Simulation summary

Zn2Ge2TeSe (Pm) by MACE-MPA-0 (machine-learned potential) (remark: doubtful: it relaxed to a cell whose proportions differ from the given one's by over 8%) -> energy of mixing from ZnGeTe and ZnGeSe in the P3m1 structure -4.012 meV/atom